Simulation summary

Within r2SCAN+rVV10, a free-standing (-111) film of 6 cation layers cut from monoclinic (P21/c) ZrO2 (bare, doped with 1 La for Zr and 1 interstitial H per 44 Å² cell, dopants in the outermost cation layer) (remark: not checked against measurements) is found to have a mean effective coordination number of La of 5.9, a mean bond length of La of 2.391 Å, a mean Bader charge of La of 2.16 e, a shortest distance from La to H of 3.42 Å and a mean change in the bond vectors far from the dopants of 0.01 Å.